Simulation summary

DFT (r2SCAN) run on ScZn2 (P-62m) finished: formation energy = -0.40 eV per atom
DFT (r2SCAN) run on Cu3La2Ni (Pmm2, No. 25) finished: formation energy = -0.21 eV per atom
BEEF-vdW run on In5Sn (C2/m, No. 12) (remark: doubtful: it includes the strain energy of another functional's geometry) finished: formation energy = 0.05 eV per atom
DFT (r2SCAN) run on SrBiBO4 (C2/m) finished: formation energy = -2.36 eV per atom
hybrid DFT (HSE06) run on Ag2AlCu2 (I4/mmm, No. 139) finished: formation energy = -0.08 eV per atom
DFT (PBEsol) run on SiSrZn (I41md, No. 109) finished: formation energy = -0.39 eV per atom
DFT (r2SCAN) run on AgAuSn4 (P4/mmm, No. 123) finished: formation energy = 0.05 eV per atom
MS-PBEl run on BaIn3Zn (I4mm, No. 107) finished: formation energy = -0.42 eV per atom